N dangling bond (backed by three Ga) with added H near the interface of SiO2 on the polar faces of Al0.25Ga0.75N, 1.1 Å into the Al0.25Ga0.75N from interface 2, the N face, (000-1), of Al0.25Ga0.75N against SiO2; r²SCAN (remark: one site in one model; a lower structure may be missing; not checked against measurements); binding energy (positive if bound) relative to interstitial H 4.8 Å into the Al0.25Ga0.75N (Fermi level at the VBM of Al0.25Ga0.75N) 2.10 eV; binding energy (positive if bound) relative to interstitial H 4.8 Å into the Al0.25Ga0.75N (Fermi level at mid-gap of Al0.25Ga0.75N) 3.52 eV; binding energy (positive if bound) relative to interstitial H 4.8 Å into the Al0.25Ga0.75N (Fermi level at the CBM of Al0.25Ga0.75N) 2.42 eV